Computed values

additional Bi atom in porous low-k organosilicate (SiCOH) containing two CH3 groups for every three Si, charge +1, Fermi level at the gap centre, ⟨lowest-energy site⟩ averaged over the simulation cells | DD-PBE0 on r2SCAN geometries (remark: not checked against measurements; the glass is a bond-switching model) | solution energy (against a free Bi atom) 0.32 eV
AlAs (F-43m) with Mg replacing 3.12% of the Al atoms (6.8×10²⁰ cm⁻³), without spin-orbit coupling, periodic arrangement of neutral dopant atoms, undoped bulk r2SCAN cell dimensions | TASK on r2SCAN geometries (remark: not checked against measurements) | dopant scattering potential for holes (rms matrix element times cell volume, between states 0.55 Å⁻¹ apart and 0.17 eV from the band edge) 61 eV Å³